crystal & space group & case & method & remark & result \\
\hline
BP, doped with 10^19.9 cm⁻³ Si, grown at 1100 °C with anion share 0 & - & - & r2SCAN & in holes, at the solubility limit & doping limit in cm⁻³ (log10) 19.48 \\
ThBrF$_{3}$ & Pnma, orthorhombic & gap: HSE06 & the Bethe-Salpeter equation (on r2SCAN's bands) & - & BSE binding energy of the lowest singlet exciton 1.025 eV; energy of the first bright exciton relative to the lowest singlet exciton 317 meV; total oscillator strength of the first bright excitonic transition 0.39 per nm³; first bright exciton's oscillator strength in its most strongly absorbed polarisation 1.2 per nm³; E(S$_{1}$) − E(T$_{1}$) 36.2 meV \\
KBa$_{2}$Br$_{5}$ & P2$_{1}$/c, monoclinic & - & DFT-r2SCAN & - & theoretical band gap 5.0 eV \\
10^20.29 cm⁻³ Ga-doped germanium grown at a temperature of 550 °C & - & - & r2SCAN & an upper limit & log10 of the compensating charge density in e/cm³ 12 \\